rVV10 gives the point defect P_S (site 3 of 5) in NbS5Te3W3 (P3m1, #156) (1 in 15) (remark: doubtful) a density of states N(E) averaged over approximately E_F ± 0.4 eV of 0.445 states/eV per atom. HISS predicts that the point defect Nb_Ta in Al4Ir5Ta (P4/mmm, #123) (1 in 4) has a density of states N(E) averaged over approximately E_F ± 0.4 eV of 0.140 states/eV per atom.